Simulation summary

compound  space group  method  result
MnMo<sub>4</sub>Nb<sub>5</sub>  P4/mmm  r²SCAN + spin-orbit coupling  orbital magnetic moment of manganese with spins along c 0.009 Bohr magnetons; Mn orbital moment for magnetization along the a axis 0.011 Bohr magnetons
CrRb<sub>2</sub>BrCl<sub>3</sub>  Aea2  r²SCAN + spin-orbit coupling  orbital magnetic moment of chromium with spins along c -0.011 Bohr magnetons; Cr orbital moment for magnetization along the a axis -0.013 Bohr magnetons; Br orbital moment for magnetization along the a axis 0.003 Bohr magnetons
Pt<sub>9</sub>CoMn<sub>2</sub>  P4/mmm  r²SCAN + spin-orbit coupling  orbital magnetic moment of manganese with spins along c 0.022 Bohr magnetons; orbital magnetic moment of cobalt with spins along c 0.064 Bohr magnetons; Mn orbital moment for magnetization along the a axis 0.025 Bohr magnetons; Co orbital moment for magnetization along the a axis 0.072 Bohr magnetons
MnRb<sub>3</sub>Cl<sub>5</sub>  I4/mcm  r²SCAN + spin-orbit coupling  orbital magnetic moment of manganese with spins along c 0.004 Bohr magnetons; Mn orbital moment for magnetization along the a axis 0.005 Bohr magnetons
K<sub>2</sub>MnF<sub>5</sub>·H<sub>2</sub>O  P2<sub>1</sub>/m  r²SCAN + spin-orbit coupling  orbital contribution to the Mn magnetic moment with spins oriented along [0.82 0 1] -0.005 Bohr magnetons
Fe<sub>14</sub>MnCr  Cmmm  r²SCAN + spin-orbit coupling  orbital magnetic moment of chromium with spins along c -0.019 Bohr magnetons; orbital magnetic moment of manganese with spins along c 0.008 Bohr magnetons; Cr orbital moment for magnetization along the b axis -0.018 Bohr magnetons; Mn orbital moment for magnetization along the b axis 0.001 Bohr magnetons
FeY<sub>2</sub>LaCa  P4/mmm  r²SCAN + spin-orbit coupling  Y orbital moment for magnetization along the b axis -0.012 Bohr magnetons; Fe orbital moment for magnetization along the b axis 0.042 Bohr magnetons; Y orbital moment for magnetization along the a axis -0.011 Bohr magnetons; Fe orbital moment for magnetization along the a axis 0.034 Bohr magnetons
CoYSi  Pnma  r²SCAN + spin-orbit coupling  Si orbital moment for magnetization along the a axis 0.000 Bohr magnetons; orbital magnetic moment of cobalt with spins along c 0.056 Bohr magnetons; orbital magnetic moment of silicon with spins along c 0.002 Bohr magnetons
PdNi<sub>4</sub>La  Cmmm  r²SCAN + spin-orbit coupling  La orbital moment for magnetization along the a axis -0.008 Bohr magnetons; Pd orbital moment for magnetization along the a axis 0.010 Bohr magnetons; orbital magnetic moment of lanthanum with spins along c -0.009 Bohr magnetons; orbital magnetic moment of palladium with spins along c 0.009 Bohr magnetons
Rh2MnSb  I4/mmm  r²SCAN + spin-orbit coupling  orbital magnetic moment of rhodium with spins along c 0.012 Bohr magnetons; orbital magnetic moment of manganese with spins along c 0.028 Bohr magnetons; Rh orbital moment for magnetization along the a axis 0.004 Bohr magnetons; Mn orbital moment for magnetization along the a axis 0.021 Bohr magnetons
MnNiPd14  P4/mmm  r²SCAN + spin-orbit coupling  orbital magnetic moment of manganese with spins along c 0.014 Bohr magnetons; Mn orbital moment for magnetization along the a axis 0.016 Bohr magnetons
Cu2Sb-type MnAlGe  P4/nmm  r²SCAN + spin-orbit coupling  orbital magnetic moment of manganese with spins along c 0.020 Bohr magnetons; Mn orbital moment for magnetization along the a axis 0.019 Bohr magnetons
AlRhRuMn  F-43m  r²SCAN + spin-orbit coupling  orbital moment μ<sub>L</sub> of Mn with magnetisation parallel to [1 −1 1] 0.026 Bohr magnetons; orbital moment μ<sub>L</sub> of Ru with magnetisation parallel to [1 −1 1] -0.025 Bohr magnetons; orbital moment μ<sub>L</sub> of Rh with magnetisation parallel to [1 −1 1] 0.001 Bohr magnetons; orbital moment μ<sub>L</sub> of Mn with magnetisation parallel to [110] 0.027 Bohr magnetons
LaZr2Co9  R-3m  r²SCAN + spin-orbit coupling  orbital magnetic moment of lanthanum with spins along c -0.023 Bohr magnetons; orbital magnetic moment of zirconium with spins along c -0.027 Bohr magnetons; La orbital moment for magnetization along the a axis -0.019 Bohr magnetons; Zr orbital moment for magnetization along the a axis -0.027 Bohr magnetons
Al<sub>3</sub>CrTa<sub>2</sub>  R-3m  r²SCAN + spin-orbit coupling  orbital contribution to the Ta magnetic moment with spins oriented along [1 −1 0.15] 0.003 Bohr magnetons; orbital contribution to the Cr magnetic moment with spins oriented along [1 −1 0.15] -0.012 Bohr magnetons; orbital moment μ<sub>L</sub> of Ta with magnetisation parallel to [110] 0.009 Bohr magnetons; orbital moment μ<sub>L</sub> of Cr with magnetisation parallel to [110] -0.020 Bohr magnetons
CuPt<sub>2</sub>Co  R-3m  r²SCAN + spin-orbit coupling  orbital magnetic moment of platinum with spins along c 0.028 Bohr magnetons; Co orbital moment for magnetization along the a axis 0.045 Bohr magnetons; Pt orbital moment for magnetization along the a axis 0.055 Bohr magnetons; Cu orbital moment for magnetization along the a axis -0.007 Bohr magnetons